Compound; Space group; Case; Method; Remark; Result
W3O7(PO4); P212121; (011) surface, ending in WO (out of WO2) over O (out of WO2) and OP; DFT-r2SCAN; -; "outer atoms move out from slab middle (W) -0.64 Å; outer atoms move out from slab middle (O) -0.10 Å"
MnSn2; I4/mcm; (101) slab, outermost layer Sn, subsurface Mn; DFT-r2SCAN; -; work function 4.16 eV
Ag3PO4; C2/c; (10-1) slab, outermost layer a half-occupied layer of Ag, subsurface O, from the bulk band edges; DFT-HSE06; -; electron affinity 4.01 eV
ZnTe; F-43m; interstitial Sn (Sn_i) diffusion, zinc-blende, neutral; DFT-HSE06; -; migration barrier (in all three dimensions) 0.42 eV
SrBiTaO6; P-31c; (10-12) surface, ending in 2 O over O; DFT-r2SCAN; -; surface energy 0.76 J/m²
monoclinic ZrO2; P21/c; H-F pair (H_i–F_i); DFT-HSE06; "F_i–H_i can rearrange into a lower defect; the host may rearrange around F_i(0); F_i can rearrange into a lower defect"; binding energy (positive if they attract) (F_i(0) + H_i(+1) → F_i–H_i(+1)) 0.28 eV
Rb2Mg5As4; Cmcm; vacant As site (Va_As), 8f site at (0, 0.27, 0.1); r²SCAN+rVV10 with HSE06 band edges; -; "unpaired electrons (charge +2) 1; unpaired electrons (charge +1) 0.00; unpaired electrons (charge 0) 1"
NaPbB5O9; P21/c; B vacancy, site 4e at 0.41 0.56 0.13; r²SCAN with HSE06 band edges; -; "transition level above valence band (-1/-3) 3.05 eV; transition level below conduction band (-1/-3) 2.89 eV"